Relaxed structures from a DFT study of the reaction O-Zr(NEtMe)3* + H2S → O-Zr(NEtMe)2(SH)* + HNEtMe (co-reactant's ligand exchange; following O-H* + Zr(NEtMe)4 → O-Zr(NEtMe)3* + HNEtMe; the grafted Zr is bonded to one O and one OH of the surface) on α-cristobalite SiO2(101) with 4.9 single silanols per nm²

They can include metastable forms, forms that only their symmetry keeps from distorting, and reference structures, such as a clean host or a free molecule. Many lattices were held, and may come from another functional. Learned potentials proposed many of the starting structures, and made any amorphous part.

A slab (9 C, 41 H, 3 N, 64 O, 1 S, 32 Si and 1 Zr atoms), relaxed in r2SCAN+rVV10 with the first 40 atoms held:
151
Lattice="12.8567 0 0 -2.0524 12.6918 0 0 0 27.5" pbc="T T F"
H 7.08 2.814 6
H 3.353 5.987 6
H -0.375 9.16 6
H 8.755 12.333 6
H 1.73 0.184 6.474
H 10.859 3.357 6.474
H 7.132 6.53 6.474
H 3.405 9.703 6.474
O 5.86 1.102 7.332
O 2.133 4.275 7.332
O 11.262 7.448 7.332
O 7.535 10.621 7.332
Si 6.589 2.542 7.355
Si 2.862 5.715 7.355
Si -0.866 8.888 7.355
Si 8.264 12.061 7.355
Si 2.254 0.295 7.843
O 9.267 0.518 7.773
Si 11.383 3.467 7.843
O 5.539 3.691 7.773
Si 7.656 6.64 7.843
O 1.812 6.864 7.773
Si 3.929 9.813 7.843
O 10.941 10.037 7.773
O 0 2.816 7.898
O 9.129 5.989 7.898
O 5.402 9.162 7.898
O 1.675 12.335 7.898
Si 5.232 0.017 8.345
O 2.383 1.84 8.29
Si 1.505 3.19 8.345
O 11.512 5.013 8.29
Si 10.634 6.363 8.345
O 7.785 8.186 8.29
Si 6.907 9.536 8.345
O 4.058 11.358 8.29
O 7.806 2.577 8.414
O 4.078 5.75 8.414
O 0.351 8.923 8.414
O 9.481 12.096 8.414
Si 5.379 4.891 8.85
Si 9.108 1.721 8.851
O 10.408 2.679 8.866
O 6.68 5.85 8.865
Si 1.651 8.063 8.852
O 2.953 9.021 8.866
Si 10.783 11.239 8.852
O -0.776 12.198 8.865
O 5.216 0.686 9.812
O 1.521 3.828 9.826
O 10.658 7.007 9.824
O 6.896 10.181 9.83
O 5.2 4.294 10.339
O 1.463 7.453 10.336
O 10.601 10.659 10.35
O 8.945 1.143 10.356
O 9.178 5.358 11.233
O 1.7 11.727 11.22
Si 4.526 0.454 11.252
O 0.045 2.19 11.259
Si 0.847 3.602 11.269
Si 9.978 6.766 11.259
O 5.443 8.549 11.283
Si 6.238 9.955 11.285
O 3.539 1.674 11.626
O -0.17 4.82 11.584
O 8.957 7.976 11.587
O 5.237 11.168 11.659
Si 9.411 1.381 11.889
Si 5.663 4.536 11.872
Si 1.933 7.703 11.868
Si 11.093 10.874 11.882
O 3.395 7.073 12.146
O -0.305 10.257 12.147
O 10.866 0.758 12.205
O 7.13 3.916 12.154
O 5.801 6.11 12.194
O 2.064 9.275 12.173
O -1.666 12.444 12.249
O 5.726 0.48 12.343
O 9.525 2.948 12.25
Si 12.428 1.134 12.4
O 1.989 3.628 12.409
Si 8.674 4.315 12.375
O 11.125 6.788 12.4
Si 4.94 7.462 12.385
O 7.424 9.975 12.391
Si 1.254 10.664 12.381
Si -0.394 5.937 12.738
Si 8.747 9.106 12.723
Si 4.99 12.344 12.74
O 8.339 0.616 12.837
Si 3.326 2.789 12.799
O 4.599 3.797 12.832
O 0.867 6.944 12.829
O 10.013 10.102 12.82
O 8.912 4.997 13.84
O 1.604 11.295 13.797
O -0.177 1.789 13.871
O 5.156 8.058 13.881
H 0.74 1.777 14.189
H 6.092 1.835 14.224
O 3.014 2.136 14.231
H 9.826 4.962 14.161
O -0.738 5.213 14.158
H 6.074 8.163 14.167
O 8.414 8.401 14.162
O 4.622 11.761 14.229
H -0.31 4.367 14.338
H 8.77 7.516 14.313
H 7.97 11.905 14.558
H 2.841 8.943 14.749
H 5.379 11.46 14.781
H 3.727 1.765 14.874
H -1.012 10.381 15.03
H 1.859 0.051 15.075
H 10.523 11.557 15.151
C 6.022 1.981 15.302
H 5.849 3.055 15.459
H 7.849 10.2 15.484
Zr 2.488 11.794 15.547
H 6.999 1.736 15.747
H 2.449 7.546 15.74
C 2.506 8.637 15.746
C -1.472 11.135 15.675
S 7.434 11.46 15.708
N 4.936 1.183 15.876
H 1.494 9.025 15.916
C -0.467 12.232 16.006
H 1.107 0.3 16.649
H 4.464 8.681 16.646
H 11.009 10.639 16.574
N 0.753 11.746 16.638
H 3.946 3.611 16.74
C 3.47 9.133 16.81
N 3.569 10.579 16.798
H 2.673 2.413 17
C 4.67 1.626 17.26
C 3.65 2.754 17.353
H 5.619 1.943 17.719
H 3.135 8.791 17.806
H 5.433 10.678 17.799
H 4.508 12.186 17.784
H 4.308 0.781 17.858
C 4.414 11.096 17.851
C 0.544 11.296 17.995
H -0.163 10.455 18.061
H 3.545 3.096 18.386
H 1.489 10.964 18.432
H 0.141 12.105 18.628
H 4.02 10.855 18.852

A slab (9 C, 41 H, 3 N, 64 O, 1 S, 32 Si and 1 Zr atoms), relaxed in r2SCAN+rVV10 with the first 40 atoms held:
151
Lattice="12.8567 0 0 -2.0524 12.6918 0 0 0 27.5" pbc="T T F"
H 7.08 2.814 6
H 3.353 5.987 6
H -0.375 9.16 6
H 8.755 12.333 6
H 1.73 0.184 6.474
H 10.859 3.357 6.474
H 7.132 6.53 6.474
H 3.405 9.703 6.474
O 5.86 1.102 7.332
O 2.133 4.275 7.332
O 11.262 7.448 7.332
O 7.535 10.621 7.332
Si 6.589 2.542 7.355
Si 2.862 5.715 7.355
Si -0.866 8.888 7.355
Si 8.264 12.061 7.355
Si 2.254 0.295 7.843
O 9.267 0.518 7.773
Si 11.383 3.467 7.843
O 5.539 3.691 7.773
Si 7.656 6.64 7.843
O 1.812 6.864 7.773
Si 3.929 9.813 7.843
O 10.941 10.037 7.773
O 0 2.816 7.898
O 9.129 5.989 7.898
O 5.402 9.162 7.898
O 1.675 12.335 7.898
Si 5.232 0.017 8.345
O 2.383 1.84 8.29
Si 1.505 3.19 8.345
O 11.512 5.013 8.29
Si 10.634 6.363 8.345
O 7.785 8.186 8.29
Si 6.907 9.536 8.345
O 4.058 11.358 8.29
O 7.806 2.577 8.414
O 4.078 5.75 8.414
O 0.351 8.923 8.414
O 9.481 12.096 8.414
Si 5.379 4.89 8.848
Si 1.653 8.065 8.85
Si 9.106 1.719 8.855
O 10.407 2.677 8.866
O 6.679 5.85 8.866
O 2.954 9.022 8.866
Si 10.782 11.239 8.856
O -0.774 12.195 8.866
O 5.228 0.689 9.807
O 1.531 3.828 9.825
O 10.658 7 9.828
O 6.892 10.187 9.826
O 5.193 4.289 10.335
O 1.478 7.461 10.339
O 8.925 1.145 10.357
O 10.594 10.672 10.359
O 0.067 2.156 11.231
O 9.182 5.339 11.233
O 1.74 11.717 11.227
Si 4.566 0.45 11.256
Si 0.853 3.574 11.261
Si 9.981 6.748 11.265
O 5.461 8.547 11.277
Si 6.244 9.968 11.288
O 3.553 1.656 11.617
O -0.172 4.785 11.578
O 8.964 7.957 11.602
O 5.235 11.158 11.681
Si 9.395 1.359 11.893
Si 5.661 4.521 11.866
Si 1.935 7.699 11.874
Si 11.087 10.871 11.893
O 7.127 3.904 12.145
O -0.299 10.263 12.129
O 10.867 0.756 12.162
O 5.8 6.097 12.187
O 3.405 7.091 12.175
O 2.058 9.267 12.213
O 5.76 0.49 12.34
O 9.515 2.929 12.264
O -1.672 12.434 12.289
Si 12.418 1.128 12.389
O 1.991 3.601 12.407
Si 8.671 4.298 12.374
O 11.133 6.756 12.403
Si 4.961 7.46 12.371
O 7.444 9.977 12.379
Si 1.253 10.665 12.371
Si -0.387 5.901 12.733
Si 8.751 9.1 12.729
Si 3.332 2.767 12.786
O 4.597 3.785 12.83
O 0.871 6.917 12.815
O 10.042 10.062 12.836
Si 4.991 12.3 12.82
O 8.352 0.584 12.856
O -0.189 1.844 13.837
O 8.893 4.989 13.838
O 1.569 11.3 13.807
O 5.238 8.05 13.873
H 6.179 8.138 14.095
H 0.72 1.789 14.17
H 6.201 1.82 14.161
O 3.031 2.102 14.221
H 9.802 4.947 14.17
O -0.697 5.166 14.157
O 8.377 8.39 14.159
H -0.366 4.264 14.257
H 8.75 7.514 14.317
O 4.644 11.71 14.26
H 2.644 7.898 14.641
H 7.568 12.255 14.567
H 3.766 1.708 14.8
H 4.465 9.54 15.107
C 6.121 1.945 15.239
Zr 2.833 11.72 15.296
H 5.917 3.009 15.411
H 8.305 10.656 15.39
H -0.465 10.241 15.468
H 1.488 8.834 15.612
S 8.367 11.978 15.611
H 7.097 1.713 15.69
C 2.288 8.09 15.654
H 0.516 12.511 15.68
N 5.05 1.106 15.801
H 1.868 7.156 16.034
N 4.052 9.794 16.009
H -1.65 11.419 16.047
C -0.727 10.891 16.308
H 5.69 11.067 16.408
C 3.426 8.558 16.532
H 4.201 7.782 16.593
C 0.395 11.884 16.582
H 4.288 3.653 16.654
H 2.876 2.61 16.836
C 5.167 10.228 16.871
N 1.681 11.278 16.941
H 5.889 9.416 17.026
C 4.757 1.58 17.17
C 3.873 2.822 17.231
H -0.929 10.266 17.182
H 0.095 12.597 17.37
H 3.082 8.757 17.548
H 4.275 0.776 17.73
H 5.71 1.789 17.681
H 4.782 10.531 17.848
H 3.767 3.153 18.268
C 1.681 10.758 18.284
H 1.085 9.839 18.396
H 2.698 10.533 18.614
H 1.268 11.496 18.991

A slab (9 C, 41 H, 3 N, 64 O, 1 S, 32 Si and 1 Zr atoms), relaxed in r2SCAN+rVV10 with the first 40 atoms held:
151
Lattice="12.8567 0 0 -2.0524 12.6918 0 0 0 27.5" pbc="T T F"
H 7.08 2.814 6
H 3.353 5.987 6
H -0.375 9.16 6
H 8.755 12.333 6
H 1.73 0.184 6.474
H 10.859 3.357 6.474
H 7.132 6.53 6.474
H 3.405 9.703 6.474
O 5.86 1.102 7.332
O 2.133 4.275 7.332
O 11.262 7.448 7.332
O 7.535 10.621 7.332
Si 6.589 2.542 7.355
Si 2.862 5.715 7.355
Si -0.866 8.888 7.355
Si 8.264 12.061 7.355
Si 2.254 0.295 7.843
O 9.267 0.518 7.773
Si 11.383 3.467 7.843
O 5.539 3.691 7.773
Si 7.656 6.64 7.843
O 1.812 6.864 7.773
Si 3.929 9.813 7.843
O 10.941 10.037 7.773
O 0 2.816 7.898
O 9.129 5.989 7.898
O 5.402 9.162 7.898
O 1.675 12.335 7.898
Si 5.232 0.017 8.345
O 2.383 1.84 8.29
Si 1.505 3.19 8.345
O 11.512 5.013 8.29
Si 10.634 6.363 8.345
O 7.785 8.186 8.29
Si 6.907 9.536 8.345
O 4.058 11.358 8.29
O 7.806 2.577 8.414
O 4.078 5.75 8.414
O 0.351 8.923 8.414
O 9.481 12.096 8.414
Si 5.379 4.89 8.846
Si 1.653 8.067 8.848
Si 9.107 1.719 8.855
O 10.407 2.678 8.864
O 6.678 5.851 8.865
O 2.954 9.022 8.866
Si 10.783 11.237 8.858
O -0.775 12.196 8.865
O 5.229 0.666 9.818
O 1.521 3.842 9.817
O 10.659 7.001 9.826
O 6.878 10.194 9.827
O 5.197 4.27 10.325
O 1.47 7.475 10.339
O 8.936 1.149 10.359
O 10.613 10.66 10.361
O 0.046 2.18 11.224
Si 0.828 3.599 11.247
O 9.133 5.381 11.229
Si 4.556 0.46 11.267
Si 9.96 6.774 11.255
O 5.419 8.581 11.271
Si 6.227 9.99 11.292
O 1.702 11.743 11.281
O 3.559 1.693 11.585
O -0.201 4.808 11.558
O 8.966 8.006 11.569
O 5.236 11.189 11.709
Si 9.392 1.394 11.897
Si 5.646 4.533 11.855
Si 1.916 7.715 11.875
Si 11.077 10.881 11.903
O 5.786 6.117 12.127
O 10.858 0.788 12.192
O 9.513 2.971 12.235
O 7.106 3.919 12.172
O 3.383 7.099 12.176
O 2.041 9.281 12.229
O -0.315 10.281 12.199
Si 4.941 7.469 12.346
O -1.683 12.452 12.259
O 5.734 0.489 12.369
Si 12.415 1.148 12.385
O 1.966 3.631 12.39
Si 8.652 4.327 12.372
O 11.101 6.769 12.404
O 7.42 9.979 12.387
Si 1.241 10.68 12.425
Si -0.415 5.916 12.721
Si 8.736 9.112 12.73
Si 3.307 2.794 12.757
O 4.56 3.827 12.817
O 0.841 6.932 12.803
O 10.011 10.1 12.847
Si 4.999 12.341 12.841
O 8.328 0.654 12.856
O -0.155 1.836 13.84
O 8.891 5.013 13.837
O 5.226 8.022 13.857
O 1.589 11.289 13.872
H 0.775 1.821 14.122
H 6.135 1.884 14.101
O -0.721 5.176 14.143
H 6.164 8.145 14.08
O 8.372 8.358 14.135
O 2.975 2.101 14.172
H 9.803 4.971 14.16
H -0.367 4.284 14.255
H 8.728 7.469 14.258
O 4.69 11.784 14.309
H 2.461 7.639 14.641
H 3.697 1.692 14.759
H 4.179 9.336 14.917
C 5.951 2.126 15.145
H 5.565 3.153 15.162
H 1.4 8.929 15.238
Zr 2.877 11.773 15.329
C 2.042 8.097 15.537
H 6.915 2.141 15.672
N 4.998 1.192 15.766
H 0.481 12.448 15.84
N 3.945 9.647 15.865
H -0.412 10.149 15.853
H 1.415 7.344 16.021
H 5.888 10.439 15.997
H 8.026 0.12 16.089
H 3.903 3.675 16.472
C 3.15 8.546 16.46
C 5.253 9.743 16.542
H 5.74 8.761 16.575
H -1.581 11.274 16.553
H 3.823 7.699 16.657
C -0.6 10.814 16.699
H 2.647 2.474 16.769
C 0.484 11.883 16.79
N 1.83 11.371 17.049
C 4.661 1.722 17.106
C 3.618 2.837 17.113
S 8.043 0.431 17.398
H 2.759 8.884 17.419
H 5.584 2.096 17.574
H 5.118 10.1 17.565
H -0.641 10.211 17.61
H 0.22 12.63 17.559
H 4.31 0.904 17.736
H 6.917 12.192 17.671
H 3.499 3.22 18.131
C 2.044 11.012 18.428
H 3.092 10.75 18.596
H 1.428 10.162 18.757
H 1.808 11.855 19.099

A slab (9 C, 41 H, 3 N, 64 O, 1 S, 32 Si and 1 Zr atoms), relaxed in r2SCAN+rVV10 with the first 40 atoms held:
151
Lattice="12.8567 0 0 -2.0524 12.6918 0 0 0 27.5" pbc="T T F"
H 7.08 2.814 6
H 3.353 5.987 6
H -0.375 9.16 6
H 8.755 12.333 6
H 1.73 0.184 6.474
H 10.859 3.357 6.474
H 7.132 6.53 6.474
H 3.405 9.703 6.474
O 5.86 1.102 7.332
O 2.133 4.275 7.332
O 11.262 7.448 7.332
O 7.535 10.621 7.332
Si 6.589 2.542 7.355
Si 2.862 5.715 7.355
Si -0.866 8.888 7.355
Si 8.264 12.061 7.355
Si 2.254 0.295 7.843
O 9.267 0.518 7.773
Si 11.383 3.467 7.843
O 5.539 3.691 7.773
Si 7.656 6.64 7.843
O 1.812 6.864 7.773
Si 3.929 9.813 7.843
O 10.941 10.037 7.773
O 0 2.816 7.898
O 9.129 5.989 7.898
O 5.402 9.162 7.898
O 1.675 12.335 7.898
Si 5.232 0.017 8.345
O 2.383 1.84 8.29
Si 1.505 3.19 8.345
O 11.512 5.013 8.29
Si 10.634 6.363 8.345
O 7.785 8.186 8.29
Si 6.907 9.536 8.345
O 4.058 11.358 8.29
O 7.806 2.577 8.414
O 4.078 5.75 8.414
O 0.351 8.923 8.414
O 9.481 12.096 8.414
Si 5.379 4.889 8.845
Si 1.652 8.068 8.848
Si 9.107 1.719 8.856
O 10.406 2.679 8.864
O 6.677 5.851 8.865
O 2.954 9.022 8.865
Si 10.785 11.237 8.86
O -0.775 12.198 8.864
O 5.229 0.656 9.821
O 1.516 3.853 9.811
O 10.657 7.001 9.826
O 6.873 10.2 9.826
O 5.197 4.26 10.32
O 1.462 7.484 10.34
O 8.935 1.15 10.36
O 10.636 10.661 10.368
O 0.033 2.194 11.212
Si 0.814 3.614 11.236
O 9.112 5.398 11.232
Si 4.557 0.476 11.274
Si 9.949 6.786 11.253
O 5.401 8.601 11.268
Si 6.216 10.006 11.29
O 1.702 11.761 11.328
O -0.218 4.821 11.543
O 3.563 1.721 11.555
O 8.964 8.026 11.557
O 5.231 11.21 11.708
Si 5.636 4.54 11.85
Si 9.385 1.404 11.898
Si 1.905 7.724 11.877
Si 11.084 10.896 11.914
O 5.778 6.127 12.094
O 10.852 0.804 12.201
O 9.503 2.985 12.223
O 7.094 3.929 12.185
O 3.371 7.101 12.169
O 2.033 9.286 12.243
Si 4.93 7.474 12.331
O -0.311 10.31 12.254
O -1.691 12.471 12.255
O 5.738 0.524 12.372
Si 12.41 1.167 12.381
O 1.953 3.651 12.376
Si 8.641 4.338 12.372
O 11.086 6.776 12.407
O 7.41 9.989 12.384
Si 1.254 10.693 12.473
Si 3.293 2.808 12.735
Si -0.429 5.921 12.715
Si 8.73 9.128 12.722
O 4.542 3.847 12.813
O 0.827 6.937 12.798
O 10.004 10.116 12.845
Si 4.991 12.358 12.846
O 8.324 0.67 12.864
O -0.15 1.864 13.829
O 8.887 5.016 13.84
O 5.219 8.009 13.846
O 1.636 11.275 13.924
H 0.784 1.847 14.102
H 6.122 1.915 14.143
O 2.946 2.089 14.132
O -0.729 5.169 14.132
H 6.156 8.151 14.058
O 8.366 8.366 14.124
H -0.382 4.272 14.231
H 9.803 4.977 14.154
H 8.727 7.479 14.246
O 4.683 11.798 14.312
H 3.665 1.683 14.732
H 2.378 7.583 14.654
H 4.071 9.295 14.883
H 5.486 3.202 15.146
C 5.886 2.181 15.17
H 1.355 8.926 15.199
Zr 2.908 11.795 15.4
C 1.961 8.08 15.531
H 6.823 2.224 15.745
N 4.917 1.248 15.766
N 3.905 9.583 15.852
H -0.41 10.146 15.865
H 0.468 12.448 15.873
H 1.301 7.363 16.025
H 5.887 10.287 15.969
H 7.807 0.192 16.285
H 3.662 3.697 16.344
H 5.696 8.557 16.35
C 3.07 8.514 16.457
C 5.248 9.552 16.457
H -1.59 11.253 16.577
H 2.455 2.449 16.652
H 3.715 7.651 16.676
C -0.604 10.801 16.717
C 0.466 11.881 16.821
C 3.399 2.868 17.008
C 4.495 1.808 17.071
N 1.816 11.386 17.094
H 2.68 8.882 17.406
S 7.166 0.068 17.46
H 5.172 9.776 17.522
H 5.377 2.25 17.56
H -0.641 10.188 17.622
H 0.184 12.621 17.59
H 4.166 0.993 17.717
H 6.017 11.879 17.916
H 3.236 3.279 18.009
C 2.013 11.015 18.47
H 3.049 10.707 18.636
H 1.364 10.188 18.797
H 1.81 11.864 19.147

A slab (9 C, 41 H, 3 N, 64 O, 1 S, 32 Si and 1 Zr atoms), relaxed in r2SCAN+rVV10 with the first 40 atoms held:
151
Lattice="12.8567 0 0 -2.0524 12.6918 0 0 0 27.5" pbc="T T F"
H 7.08 2.814 6
H 3.353 5.987 6
H -0.375 9.16 6
H 8.755 12.333 6
H 1.73 0.184 6.474
H 10.859 3.357 6.474
H 7.132 6.53 6.474
H 3.405 9.703 6.474
O 5.86 1.102 7.332
O 2.133 4.275 7.332
O 11.262 7.448 7.332
O 7.535 10.621 7.332
Si 6.589 2.542 7.355
Si 2.862 5.715 7.355
Si -0.866 8.888 7.355
Si 8.264 12.061 7.355
Si 2.254 0.295 7.843
O 9.267 0.518 7.773
Si 11.383 3.467 7.843
O 5.539 3.691 7.773
Si 7.656 6.64 7.843
O 1.812 6.864 7.773
Si 3.929 9.813 7.843
O 10.941 10.037 7.773
O 0 2.816 7.898
O 9.129 5.989 7.898
O 5.402 9.162 7.898
O 1.675 12.335 7.898
Si 5.232 0.017 8.345
O 2.383 1.84 8.29
Si 1.505 3.19 8.345
O 11.512 5.013 8.29
Si 10.634 6.363 8.345
O 7.785 8.186 8.29
Si 6.907 9.536 8.345
O 4.058 11.358 8.29
O 7.806 2.577 8.414
O 4.078 5.75 8.414
O 0.351 8.923 8.414
O 9.481 12.096 8.414
Si 5.379 4.89 8.845
Si 1.651 8.068 8.848
Si 9.106 1.718 8.857
O 10.407 2.677 8.865
O 6.678 5.851 8.865
O 2.955 9.02 8.866
Si 10.784 11.237 8.86
O -0.775 12.198 8.865
O 5.229 0.657 9.821
O 1.52 3.844 9.815
O 10.659 6.996 9.827
O 6.882 10.201 9.824
O 5.196 4.27 10.323
O 1.449 7.495 10.344
O 8.931 1.148 10.361
O 10.632 10.659 10.365
O 0.045 2.171 11.214
Si 0.825 3.591 11.241
O 9.153 5.362 11.238
O 5.434 8.563 11.24
Si 4.563 0.449 11.273
Si 9.968 6.763 11.26
Si 6.228 9.979 11.286
O 1.721 11.725 11.303
O 3.562 1.683 11.578
O -0.208 4.795 11.556
O 8.968 7.988 11.577
O 5.224 11.163 11.715
Si 9.384 1.374 11.903
Si 5.648 4.528 11.853
Si 1.915 7.709 11.877
Si 11.088 10.879 11.91
O 5.791 6.11 12.132
O 3.384 7.082 12.128
O 10.857 0.776 12.187
O 7.108 3.913 12.167
O -0.304 10.289 12.232
O 9.503 2.949 12.257
Si 4.937 7.462 12.318
O 2.039 9.265 12.283
O -1.682 12.451 12.268
O 5.747 0.491 12.368
Si 12.412 1.145 12.38
O 1.965 3.624 12.381
Si 8.654 4.313 12.377
O 11.113 6.766 12.406
O 7.42 9.964 12.383
Si 1.257 10.681 12.466
Si 3.307 2.787 12.746
Si -0.411 5.901 12.723
Si 8.739 9.103 12.731
O 4.561 3.82 12.812
O 0.857 6.903 12.807
O 10.013 10.093 12.842
O 8.333 0.615 12.861
Si 4.99 12.313 12.851
O -0.163 1.846 13.83
O 8.884 5.003 13.842
O 5.177 8.039 13.824
O 1.618 11.31 13.901
H 0.767 1.829 14.113
H 6.192 1.905 14.078
O -0.721 5.156 14.141
H 6.103 8.203 14.061
O 8.383 8.359 14.142
O 2.983 2.094 14.16
H -0.387 4.255 14.24
H 9.797 4.969 14.164
H 8.71 7.457 14.252
O 4.662 11.755 14.313
H 1.508 8.273 14.697
H 3.739 1.735 14.751
H 3.84 9.298 14.829
C 6.027 2.162 15.121
H 5.717 3.214 15.138
Zr 2.871 11.84 15.389
H 6.991 2.107 15.65
H -0.682 10.685 15.611
N 5.007 1.301 15.739
H 2.601 0.098 15.807
C 1.457 8.409 15.778
N 3.695 9.549 15.812
H 5.726 10.106 15.925
H 0.889 9.313 15.987
H 0.918 7.55 16.185
H 7.832 0.025 16.345
H 3.962 3.834 16.296
H 3.357 7.523 16.252
H 5.407 8.393 16.307
C 2.836 8.481 16.388
C 5.036 9.418 16.413
H -1.691 11.906 16.391
C -0.794 11.291 16.513
H 2.657 2.704 16.647
C 0.422 12.187 16.725
C 4.642 1.896 17.046
C 3.639 3.045 16.98
N 1.681 11.508 17.031
H -0.957 10.624 17.363
H 2.259 0.235 17.515
H 5.56 2.264 17.528
H 2.774 8.662 17.465
H 4.972 9.648 17.478
S 5.04 12.612 17.463
H 4.251 1.111 17.697
H 3.53 3.489 17.975
H 5.829 11.645 17.954
C 1.741 10.988 18.37
H 1.042 10.155 18.544
H 2.749 10.621 18.587
H 1.504 11.767 19.115

A slab (9 C, 41 H, 3 N, 64 O, 1 S, 32 Si and 1 Zr atoms), relaxed in r2SCAN+rVV10 with the first 40 atoms held:
151
Lattice="12.8567 0 0 -2.0524 12.6918 0 0 0 27.5" pbc="T T F"
H 7.08 2.814 6
H 3.353 5.987 6
H -0.375 9.16 6
H 8.755 12.333 6
H 1.73 0.184 6.474
H 10.859 3.357 6.474
H 7.132 6.53 6.474
H 3.405 9.703 6.474
O 5.86 1.102 7.332
O 2.133 4.275 7.332
O 11.262 7.448 7.332
O 7.535 10.621 7.332
Si 6.589 2.542 7.355
Si 2.862 5.715 7.355
Si -0.866 8.888 7.355
Si 8.264 12.061 7.355
Si 2.254 0.295 7.843
O 9.267 0.518 7.773
Si 11.383 3.467 7.843
O 5.539 3.691 7.773
Si 7.656 6.64 7.843
O 1.812 6.864 7.773
Si 3.929 9.813 7.843
O 10.941 10.037 7.773
O 0 2.816 7.898
O 9.129 5.989 7.898
O 5.402 9.162 7.898
O 1.675 12.335 7.898
Si 5.232 0.017 8.345
O 2.383 1.84 8.29
Si 1.505 3.19 8.345
O 11.512 5.013 8.29
Si 10.634 6.363 8.345
O 7.785 8.186 8.29
Si 6.907 9.536 8.345
O 4.058 11.358 8.29
O 7.806 2.577 8.414
O 4.078 5.75 8.414
O 0.351 8.923 8.414
O 9.481 12.096 8.414
Si 1.65 8.068 8.847
Si 9.108 1.719 8.857
O 10.407 2.678 8.866
Si 5.378 4.89 8.85
O 6.679 5.849 8.866
O 2.956 9.019 8.867
Si 10.784 11.237 8.858
O -0.774 12.197 8.865
O 5.22 0.663 9.819
O 1.519 3.857 9.806
O 10.661 6.994 9.829
O 6.899 10.19 9.828
O 5.189 4.289 10.337
O 1.434 7.498 10.341
O 8.942 1.15 10.367
O 10.625 10.661 10.363
O 0.084 2.153 11.208
Si 0.839 3.588 11.235
O 9.174 5.347 11.244
O 5.477 8.517 11.239
Si 4.556 0.429 11.27
Si 9.983 6.752 11.267
Si 6.258 9.936 11.287
O 1.747 11.688 11.28
O 3.556 1.646 11.616
O -0.218 4.768 11.56
O 8.979 7.971 11.595
O 5.233 11.118 11.7
Si 9.416 1.371 11.904
Si 5.65 4.511 11.874
Si 1.922 7.683 11.87
Si -1.756 10.871 11.904
O 7.119 3.897 12.147
O 3.395 7.057 12.077
O 10.887 0.78 12.191
O 5.792 6.085 12.206
O -0.291 10.27 12.199
O 5.769 0.462 12.341
O 9.51 2.939 12.281
Si 4.936 7.445 12.331
O 2.044 9.233 12.308
O -1.66 12.439 12.275
Si 12.448 1.141 12.384
O 1.997 3.65 12.351
Si 8.659 4.306 12.382
O 11.136 6.759 12.407
O 7.437 9.948 12.395
Si 1.268 10.66 12.456
Si -0.4 5.876 12.728
Si 8.762 9.09 12.749
Si 3.299 2.773 12.768
O 4.585 3.768 12.832
O 0.885 6.857 12.804
O 10.031 10.088 12.84
Si 5.017 12.309 12.773
O 8.365 0.579 12.857
O -0.121 1.855 13.824
O 8.873 5.002 13.845
O 5.094 8.074 13.822
O 1.621 11.313 13.874
H 0.817 1.87 14.093
O -0.711 5.139 14.148
H 5.998 8.226 14.129
H 6.023 1.707 14.227
O 2.902 2.114 14.171
H -0.383 4.235 14.247
H 9.776 4.946 14.192
O 8.435 8.362 14.17
H 8.723 7.445 14.267
O 4.644 11.699 14.256
H 0.557 8.534 14.458
H 3.611 1.698 14.831
H 3.048 9.127 14.79
H 5.172 11.894 15.058
C 5.856 1.963 15.273
H 5.682 3.044 15.301
H -1.5 10.888 15.279
H 1.952 0.21 15.41
C 0.472 8.645 15.539
Zr 2.465 11.758 15.67
N 4.709 1.224 15.823
H 6.773 1.757 15.843
N 2.908 9.295 15.79
H 0.089 9.638 15.76
H -0.253 7.902 15.884
H 10.401 12.24 15.885
H 2.111 7.363 16.076
H 4.995 9.383 16.115
C -1.621 11.574 16.121
H 4.299 7.754 16.248
C 1.793 8.405 16.23
H 4.07 3.885 16.4
C -0.362 12.404 16.352
C 4.133 8.815 16.457
H 2.571 2.979 16.603
N 0.816 11.681 16.834
C 3.564 3.143 17.025
H 10.958 10.991 17.003
H 1.466 0.52 17.07
C 4.349 1.837 17.125
H 1.69 8.549 17.31
S 4.454 12.046 17.319
H 4.021 8.949 17.535
H 3.768 1.118 17.706
H 5.276 2.007 17.691
H 4.895 10.85 17.717
H 3.448 3.573 18.024
H -0.031 10.343 18.25
C 0.689 11.172 18.182
H 1.657 10.81 18.541
H 0.351 11.96 18.873
